First-principles data

Formula & Space group & Case & Functional & Remark & Result & experimental value \\
\hline
tantalum diselenide & - & nanosheet, -2% in-plane uniaxial strain perpendicular to the shortest lattice vector & WC & - & N(E) within ~0.2 eV of E$_F$ 0.793 states/eV per atom; total energy per atom referenced to zero strain 3.867 meV/atom; uniaxial stress (tension positive) -1.810 N/m & - \\
O$_6$Pb$_2$TaTi & I4/m & - & revPBE & - & theoretical energy band gap 0.00 eV & - \\
Si3C2Sn & P3m1 & - & LAK & - & N(E) within ~0.2 eV of E$_F$ 0.213 states/eV per atom & - \\
FeHfNO & R3m & - & PBE & - & total magnetic moment per atom 0.75 μB per atom & - \\
Ge$_4$MgMn & I4/mcm & - & PBE & - & unit-cell parameter a 6.179 angstrom; unit-cell parameter c 10.67 angstrom & - \\
zinc-blende gallium arsenide & F-43m & +1.6% [110] uniaxial strain, lateral dimensions fixed & PBE+D3(BJ) & - & theoretical direct band gap 0.229 eV & unstrained GaAs (sphalerite, F-43m): band gap = 1.43 eV (at Γ) \\
trisulfur dichloride & P2$_1$/c & - & SevenNet-l3i5+D3(BJ) (machine-learned potential) & - & lowest optical phonon frequency at Γ (imaginary shown as negative) 41.53 cm^-1 & - \\
AsBiCo$_2$O$_6$ & Cmcm & - & r2SCAN & - & largest on-site spin moment 2.670 Bohr magnetons & - \\
Hf2ZrNbO8 & Pmm2 & -1% biaxial strain in the (001) plane & PBEsol & - & volume per atom 10.6 Å3/atom & - \\
Ba$_2$NbO$_6$Sn & P4/mmm & under biaxial strain of -1.5% in the (001) plane & revPBE & doubtful & N(E) within ~0.2 eV of E$_F$ 0.166 states/eV per atom & - \\
GeNi$_3$Pt$_3$Si$_2$ & I-4m2 & - & PET-OMat-S (machine-learned potential) & - & bulk modulus B 173 GPa & - \\
Al$_3$Ni$_4$Pt & Im-3m & - & PET-OMat-S (machine-learned potential) & - & volume per atom 12.4 Å3/atom & - \\
In3Te2S & I4/mmm & - & r2SCAN & - & volume per atom 27.9 Å3/atom & - \\
AlBN$_2$ & P-6m2 & constrained to the FeBN$_2$ lattice & rev-vdW-DF2 & - & mean NN distance 1.630 angstrom; average distance from the Al site to its 3 nearest neighbors 1.630 angstrom & - \\
rutile HfO2 & P42/mnm & -2% uniaxial strain along [100] & PBEsol & - & lowest optical phonon frequency at Γ (imaginary shown as negative) 96.08 cm^-1; direction-averaged optical dielectric constant 4.732; n$_∞$ (orientational average) 2.175 & unstrained HfO2 (phase not stated): electronic permittivity = 4 (from refractive index squared), refractive index = 1.95 (infrared) \\
AlCa$_2$NbS$_6$ & R3 & - & PBE & - & ρ$_{calc}$ 2.740 g/cm^3; mean NN distance 2.459 angstrom; unit-cell parameter a 6.427 angstrom; unit-cell parameter c 19.94 angstrom; mean distance between the Ca site and its first-shell neighbors 2.814 angstrom & - \\